DFT results

| Crystal | Space group | Functional | Result |
|---|---|---|---|
| tantalum niobium germanide TaNbGe | P-62m, #189 | DFT (r2SCAN) | N(E) within ~0.2 eV of EF 0.893 states/eV per atom |
| TaRhCo2 | P4/mmm | DFT-PBEsol | N(E) within ~0.2 eV of EF 0.847 states/eV per atom; average electron speed at the Fermi level 3.113 10⁵ m/s; VRH shear modulus G 152.6 GPa; modulus of elasticity (Hill average) 387.2 GPa; C11 428.3 GPa; C12 222.9 GPa |